Computed values

crystal  symmetry  theory  result
CoFe$_6$Pt  P4/mmm  r²SCAN  shear elastic modulus 94 GPa; tensile modulus 243 GPa
MgO$_2$V  C2/m  r2SCAN+U  shear elastic modulus 119 GPa; tensile modulus 290 GPa
B$_4$ClIO$_8$Pr$_2$  P-1  r2SCAN+rVV10  shear elastic modulus 38 GPa
Mn$_9$Nb$_4$Sn$_5$TaZr  I-4  r²SCAN  shear elastic modulus 42 GPa; tensile modulus 112 GPa